Calculated properties

In4As3Sb (P3m1, no. 156), (11-20) face, 11.1 Å film by hybrid DFT (HSE06) -> ionisation energy 5.15 eV
Hf2Zr3VN6 (C2, no. 5) by DFT (PBEsol) -> a-axis length 5.481 Å, lattice parameter b 9.512 Å, cell length c 5.457 Å
3R-TaS2, two-dimensional structure, 4 layers by r2SCAN+D3(BJ) -> density of states within about 0.2 eV of the Fermi energy 0.750 states/eV per atom
Cd2SeTe (R3m), neutral Se vacancy, 28-atom cell, from the pure elements by DFT (PBEsol) -> formation enthalpy 2.83 eV
HfTaNbC3 (Imm2, no. 44), (010) face, 9.0 Å film by rev-vdW-DF2 -> work function 3.71 eV
YAl4N5 (C2/m, no. 12) by PET-OMat-S (machine-learned potential) -> Hill shear modulus 108.8 GPa, polycrystalline Young's modulus (Hill) 262.3 GPa, maximum phonon frequency at Γ (simulation cell) 751.3 cm^-1
InGaSSe (R3m, no. 160), two-dimensional structure, 1 layer by r2SCAN+D3(BJ) (remark: doubtful) -> ionisation energy 6.66 eV
Y2AlSi2 (C2/m, no. 12), neutral aluminum antisite on the yttrium site (Al_Y), 35-atom cell, from the pure elements by DFT (r2SCAN) -> formation enthalpy 3.19 eV
BiSbTe3 (C2/m, no. 12), two-dimensional structure, 2 layers by HSE06@PBE -> theoretical bandgap 0.72 eV
CdIn2O4 (I4_1/amd, no. 141), aluminum atom occupying a cadmium lattice site (Al_Cd), 1 in 4 by DFT (PBEsol) -> a-axis length 6.440 Å, cell length c 9.190 Å, average bond length at the dopant site (4 nearest neighbors) 1.866 Å, lattice volume change on a per-atom basis -2.359 %
ZrGeSi4N8 (Pm) by revPBE (remark: doubtful: it includes the strain energy of another functional's geometry) -> heat of formation -0.67 eV per atom
Cs3CoF6 (Fm-3m, no. 225), (110) face, 10.2 Å film by DFT (PBE) (remark: not the ground state; doubtful: the run may have ended in a false, metastable or unconverged electronic or spin state) -> magnetic moment per atom 0.40 μ_B/atom
YTi2Ga4 (I4/mmm, no. 139), neutral hydrogen interstitial defect (H_i), 28-atom cell by r2SCAN+rVV10 -> density of states within about 0.4 eV of the Fermi energy 0.631 states/eV per atom
NiSi2 (Fm-3m), neutral Ni vacancy, 24-atom cell by DFT (PBEsol) -> density of states within about 0.4 eV of the Fermi energy 0.292 states/eV per atom
TaNi3 (Pmmn, no. 59), (100) face, 4.3 Å film by DFT (PBEsol) -> work function 4.81 eV
WGeSi (Cm), Ga substituting for Si (next to 5 Ge and 5 W), 1 in 12 by PET-OMat-S (machine-learned potential) -> energy of substitution 0.39 eV